First-principles data

Ba2 Co3 O6 Sr1 (space group C2) by rigid-ion Morse (force field) → shear modulus (Hill average) 26.26 GPa, Young's modulus (Hill average) 70.03 GPa, highest zone-centre vibration of the computed cell 655.2 cm⁻¹, energy of mixing from BaCoO2 and SrCoO2 in the P3121 structure -0.750 meV/atom, Poisson's ratio (Hill average) 0.334, longitudinal speed of sound in a polycrystal 4.460 km/s
Sn1 Te2 Zn1 (space group P4/mmm) by PET-MAD-S 1.6 (machine-learned potential) → shear modulus (Hill average) 27.35 GPa, Young's modulus (Hill average) 68.70 GPa, energy of mixing from SnTe and ZnTe in the Fm-3m structure 56.79 meV/atom, Poisson's ratio (Hill average) 0.256, longitudinal speed of sound in a polycrystal 3.573 km/s, transverse speed of sound in a polycrystal 2.046 km/s
Co2 Fe1 Ni1 Pd4 (space group Pm) by MACE-MPA-0 (machine-learned potential) → shear modulus (Hill average) 71.73 GPa, Young's modulus (Hill average) 189.5 GPa, highest zone-centre vibration of the computed cell 243.0 cm⁻¹, energy of mixing from FeCo2Ni5 and FeCo2Pd5 in the Pm structure 35.89 meV/atom
Cd4 Mg1 O5 (space group Cm) by SevenNet-0 (machine-learned potential) → shear modulus (Hill average) 22.93 GPa, Young's modulus (Hill average) 63.67 GPa, highest zone-centre vibration of the computed cell 479.9 cm⁻¹, Poisson's ratio (Hill average) 0.388, longitudinal speed of sound in a polycrystal 4.668 km/s, transverse speed of sound in a polycrystal 1.997 km/s
GeHfN2O (space group Cm) by MACE-MPA-0+D3(BJ) (machine-learned potential) → shear modulus (Hill average) 43.59 GPa, Young's modulus (Hill average) 111.4 GPa, highest zone-centre vibration of the computed cell 773.9 cm⁻¹, Poisson's ratio (Hill average) 0.278, longitudinal speed of sound in a polycrystal 4.720 km/s, transverse speed of sound in a polycrystal 2.618 km/s
CsSnI2Br perovskite (space group P4/mmm) by GGA-PBEsol → shear modulus (Hill average) 8.51 GPa, Young's modulus (Hill average) 22.12 GPa, highest zone-centre vibration of the computed cell 56.33 cm⁻¹, Poisson's ratio (Hill average) 0.300, longitudinal speed of sound in a polycrystal 2.595 km/s, transverse speed of sound in a polycrystal 1.387 km/s
Ba4 Sr1 (space group I4/m) by PET-MAD-S 1.6 (machine-learned potential) → shear modulus (Hill average) 5.04 GPa, Young's modulus (Hill average) 12.47 GPa, elastic constant C11 14.29 GPa, elastic constant C12 1.25 GPa, elastic constant C13 6.85 GPa, elastic constant C33 15.11 GPa
As1 Na3 S2 Se2 (space group P21) by PET-OMAD-S (machine-learned potential) → shear modulus (Hill average) 9.78 GPa, Young's modulus (Hill average) 25.85 GPa, highest zone-centre vibration of the computed cell 397.6 cm⁻¹
Al1 As6 Ga1 In4 (space group C222) by PET-MAD-S 1.6 (machine-learned potential) → shear modulus (Hill average) 29.97 GPa, Young's modulus (Hill average) 76.81 GPa, highest zone-centre vibration of the computed cell 325.5 cm⁻¹, energy of mixing from In2GaAs3 and In2AlAs3 in the I-4m2 structure 0.970 meV/atom
Al2 Ga1 O6 Sc1 (space group R3) by SevenNet-0+D3(BJ) (machine-learned potential) → shear modulus (Hill average) 100.9 GPa, Young's modulus (Hill average) 260.7 GPa, elastic constant C11 371.3 GPa, elastic constant C12 165.7 GPa, elastic constant C13 124.5 GPa, elastic constant C33 318.9 GPa
Ge8 Nb1 Ti2 V1 (space group C222) by SevenNet-l3i5 (machine-learned potential) → shear modulus (Hill average) 58.17 GPa, Young's modulus (Hill average) 149.4 GPa, highest zone-centre vibration of the computed cell 324.1 cm⁻¹, energy of mixing from TiVGe4 and TiNbGe4 in the F222 structure -0.183 meV/atom, Poisson's ratio (Hill average) 0.284, longitudinal speed of sound in a polycrystal 5.199 km/s
In1 N4 Sc2 Y1 (space group Pmm2) by PET-MAD-S 1.6 (machine-learned potential) → shear modulus (Hill average) 124.1 GPa, Young's modulus (Hill average) 302.5 GPa, highest zone-centre vibration of the computed cell 608.7 cm⁻¹, energy of mixing from YScN2 and InScN2 in the Pmmn structure -1.288 meV/atom, Poisson's ratio (Hill average) 0.219, longitudinal speed of sound in a polycrystal 7.710 km/s
Hf2 S7 Se1 Sn2 (space group P1) by MACE-MPA-0 (machine-learned potential) → shear modulus (Hill average) 27.02 GPa, Young's modulus (Hill average) 71.62 GPa, highest zone-centre vibration of the computed cell 324.5 cm⁻¹, energy of mixing from HfSnS4 and HfSnSe4 in the Pc structure 7.106 meV/atom, Poisson's ratio (Hill average) 0.325, longitudinal speed of sound in a polycrystal 4.207 km/s
Fe3 Mn1 (space group C2/m) by MEAM (force field) → shear modulus (Hill average) 44.61 GPa, Young's modulus (Hill average) 122.4 GPa, Poisson's ratio (Hill average) 0.371, longitudinal speed of sound in a polycrystal 5.310 km/s, transverse speed of sound in a polycrystal 2.401 km/s, elastic Debye temperature 352.7 K
In4 N1 P3 (space group P-43m) by GGA-PBE → shear modulus (Hill average) 32.53 GPa, Young's modulus (Hill average) 84.35 GPa, energy of mixing from InP and InN in the F-43m structure 94.59 meV/atom, Poisson's ratio (Hill average) 0.296, Vickers hardness (empirical estimate) 4.912 GPa, longitudinal speed of sound in a polycrystal 4.743 km/s
Al1 La2 O6 Sc1 (space group R-3) by MACE-MPA-0+D3(BJ) (machine-learned potential) → shear modulus (Hill average) 79.35 GPa, Young's modulus (Hill average) 207.8 GPa, highest zone-centre vibration of the computed cell 701.7 cm⁻¹, Poisson's ratio (Hill average) 0.309, longitudinal speed of sound in a polycrystal 6.829 km/s, transverse speed of sound in a polycrystal 3.586 km/s